Computed values

HSE06 on r2SCAN geometries predicts that a Ga atom (neighbours O at 1.82, 1.83, 1.98, 1.98 and 2.15 Å; nearest metal In at 3.03 Å; 2.52 Å from the defect) at interstitial H (charge +1; as a hydroxyl; nearest metals Ga at 2.5 Å, In at 2.7 Å, In at 2.8 Å, Ga at 3.1 Å and In at 3.1 Å) in amorphous InGaZnO4 (remark: such values missed their lab check; a learned potential made the glass) has a ⁷¹Ga quadrupolar coupling constant C_Q of -25.2 MHz and an electric field gradient asymmetry parameter of 0.14.